DFT (r2SCAN) gives a Si vacancy with added H near the interface of SiO2 on 4H-SiC(11-20) (interface 1, depth 2.3 Å on the 4H-SiC side) (remark: one site in one model; not checked against measurements) a binding energy (positive if bound) relative to a free H atom (charge -2 before and after) of 4.23 eV, a binding energy (positive if bound) relative to a free H atom (charge -3 before and after) of 4.27 eV and a binding energy (positive if bound) relative to a free H atom (Fermi level at the CBM of 4H-SiC) of 4.23 eV.

hybrid DFT (HSE06) predicts that an H-decorated V_Si near the Si3N4/Si(001) interface (d_int = 1.2 Å (in Si, from interface #1)) (remark: one site in one model; includes a wider rearrangement of the stack; its rebonding leaves an atom further out short of a bond; not checked against measurements) has a binding energy (positive if bound) relative to a free H atom (Fermi level at the VBM of Si) of 3.46 eV.

HISS gives V_O with added H near the a-HfO2/a-SiO2 interface (1.5 Å into the a-SiO2 from interface 1) (remark: one site in one model; the passivant doesn't stay bonded at the defect; its depth differs with its charge; not checked against measurements) a binding energy (positive if bound) relative to a free H atom (Fermi level at the VBM of amorphous HfO2) of 5.19 eV.

hybrid DFT (HSE06) gives the H-decorated V_O near the interface between the (100) face of orthorhombic Hf0.5Zr0.5O2 and amorphous SiO2 (5.7 Å into the a-SiO2 from interface 1) (remark: one site in one model; includes a wider rearrangement of the stack; the passivant doesn't stay bonded at the defect; its depth differs with its charge; not checked against measurements) a binding energy (positive if bound) relative to a free H atom (charge +2 before and after) of 0.67 eV.

hybrid DFT (HSE06) predicts that Au_Si + H near the SiO2/Si(001) interface (d_int = 3.6 Å (in Si, from interface #1)) (remark: one site in one model; not checked against measurements) has a binding energy (positive if bound) relative to a free H atom (Fermi level at the CBM of Si) of 2.12 eV.

hybrid DFT (HSE06) predicts that C substituting for O, with H added, near the a-HfO2/a-InGa3Zn2O8 interface (1.9 Å into the a-InGa3Zn2O8 from interface 1) (remark: one site in one model; includes a wider rearrangement of the stack; not checked against measurements) has a binding energy (positive if bound) relative to a free H atom (charge +1 before and after) of 3.84 eV, a binding energy (positive if bound) relative to a free H atom (charge 0 before and after) of 2.39 eV and a binding energy (positive if bound) relative to a free H atom (charge -1 before and after) of 4.56 eV.

hybrid DFT (HSE06) gives a Ga vacancy with added H near the interface of pseudomorphic Al0.25Ga0.75N on GaN(0001) (4.2 Å into the Al0.25Ga0.75N from interface 1, the Ga face, (0001), of GaN against Al0.25Ga0.75N) (remark: one site in one model; the defect moves or rebonds away from this site; not checked against measurements) a binding energy (positive if bound) relative to a free H atom (charge +4 before and after) of 4.63 eV, a binding energy (positive if bound) relative to a free H atom (charge +3 before and after) of 4.13 eV, a binding energy (positive if bound) relative to a free H atom (charge +2 before and after) of 3.86 eV and a binding energy (positive if bound) relative to a free H atom (Fermi level at the VBM of GaN) of 4.63 eV.

HISS gives Si on Ga's site with added H near the interface of Si3N4 on the polar faces of Al0.25Ga0.75N (in Al0.25Ga0.75N, 3.2 Å from the metal-polar Al0.25Ga0.75N(0001)/Si3N4 interface (no. 1)) (remark: one site in one model; the passivant doesn't stay bonded at the defect; not checked against measurements) a binding energy (positive if bound) relative to a free H atom (Fermi level at the VBM of Al0.25Ga0.75N) of 3.97 eV and a binding energy (positive if bound) relative to a free H atom (Fermi level at mid-gap of Al0.25Ga0.75N) of 1.67 eV.

HISS predicts that Si on Ga's site with added H near the interface of SiO2 on the polar faces of GaN (in the GaN, 3.3 Å away from interface 1 with SiO2, gallium face (0001)) (remark: one site in one model; not checked against measurements) has a binding energy (positive if bound) relative to a free H atom (charge 0 before and after) of 1.18 eV, a binding energy (positive if bound) relative to a free H atom (Fermi level at the VBM of GaN) of 3.65 eV, a binding energy (positive if bound) relative to a free H atom (Fermi level at mid-gap of GaN) of 1.62 eV and a binding energy (positive if bound) relative to a free H atom (Fermi level at the CBM of GaN) of 1.18 eV.

DFT (r2SCAN) gives V_O with added H near the a-ZrO2/a-Al2O3 interface (0.1 Å into the a-Al2O3 from interface 1) (remark: one site in one model; the defect moves or rebonds away from this site; a lower structure may be missing; the passivant doesn't stay bonded at the defect; a nearby site is lower; a lower state of another sort isn't counted; includes a wider rearrangement of the stack; not checked against measurements) a binding energy (positive if bound) relative to a free H atom (charge +2 before and after) of 0.60 eV.

DFT (r2SCAN) gives V_O with added H near the a-Al2O3/a-SiO2 interface (5.2 Å into the a-Al2O3 from interface 1) (remark: one site in one model; includes a wider rearrangement of the stack; a lower structure may be missing; the passivant doesn't stay bonded at the defect; its depth differs with its charge; not checked against measurements) a binding energy (positive if bound) relative to a free H atom (Fermi level at the VBM of amorphous Al2O3) of 5.11 eV and a binding energy (positive if bound) relative to a free H atom (Fermi level at mid-gap of amorphous Al2O3) of 2.93 eV.

HISS gives C substituting for O, with H added, near the a-HfO2/a-InGaZnO4 interface (0.9 Å into the a-InGaZnO4 from interface 1) (remark: one site in one model; includes a wider rearrangement of the stack; its depth differs with its charge; the passivant doesn't stay bonded at the defect; not checked against measurements) a binding energy (positive if bound) relative to a free H atom (Fermi level at the VBM of amorphous InGaZnO4) of 5.82 eV and a binding energy (positive if bound) relative to a free H atom (Fermi level at mid-gap of amorphous InGaZnO4) of 4.04 eV.

DFT (r2SCAN) gives an N dangling bond (backed by two Si) with added H near the interface of Si3N4 on the polar faces of GaN (2.7 Å into the amorphous Si3N4 from interface 1, the Ga face, (0001), of GaN against Si3N4) (remark: one site in one model; a lower structure may be missing; not checked against measurements) a binding energy (positive if bound) relative to a free H atom (Fermi level at mid-gap of GaN) of 4.27 eV and a binding energy (positive if bound) relative to a free H atom (Fermi level at the CBM of GaN) of 3.09 eV.

HISS gives P on Si's site with added H near the interface of HfO2/SiO2 on Si(001) (7.2 Å into the Si from interface 1, the upper (001) face of Si against SiO2) (remark: one site in one model; the passivant doesn't stay bonded at the defect; not checked against measurements) a binding energy (positive if bound) relative to a free H atom (Fermi level at the VBM of Si) of 1.21 eV, a binding energy (positive if bound) relative to a free H atom (Fermi level at mid-gap of Si) of 0.89 eV and a binding energy (positive if bound) relative to a free H atom (Fermi level at the CBM of Si) of 1.60 eV.

HISS gives V_O with added H near the a-ZrO2/a-SiO2 interface (0.3 Å into the a-ZrO2 from interface 1) (remark: one site in one model; includes a wider rearrangement of the stack; its depth differs with its charge; not checked against measurements) a binding energy (positive if bound) relative to a free H atom (charge -1 before and after) of 3.32 eV and a binding energy (positive if bound) relative to a free H atom (Fermi level at the CBM of amorphous ZrO2) of 2.96 eV.

hybrid DFT (HSE06) predicts that C on O's site with added H near the interface of amorphous SiO2 on β-Ga2O3(-201) (depth 3.2 Å in β-Ga2O3 (from interface 1)) (remark: one site in one model; includes a wider rearrangement of the stack; not checked against measurements) has a binding energy (positive if bound) relative to a free H atom (charge +3 before and after) of 4.00 eV and a binding energy (positive if bound) relative to a free H atom (charge +2 before and after) of 2.21 eV.